formula	system	theory	remark	desorption energy of the etch product [eV]
α-AlF3(01-12) at its fivefold-coordinated site	reaction Al(OH)3* → Al vacancy + Al(OH)3(g) at a top Al atom (originally bonded to 5 F), 1.92 nm² cell	r²SCAN+rVV10	not checked against measurements	6.38
CuCl(110)	reaction Cu(NH3)* + Cl* → Cu vacancy + CuCl(NH3)(g) at a top Cu atom (originally bonded to 3 Cl), 1.60 nm² cell	HSE06-D3(BJ)//r²SCAN+rVV10	not checked against measurements; the whole slab distorted, so it may not be the real surface	1.92
α-PdCl2(110)	reaction Pd(CF3COO)* + Cl* → Pd vacancy + PdCl(CF3COO)(g) at a top Pd atom (originally bonded to 4 Cl), 1.55 nm² cell	r²SCAN+rVV10	not checked against measurements	4.77
ZnF2(110)	reaction Zn(PMe3)2* + 2 F* → Zn vacancy + ZnF2(PMe3)2(g) at a top Zn atom (originally bonded to 5 F), 1.65 nm² cell	r²SCAN+rVV10	not checked against measurements; a state may be metastable	3.78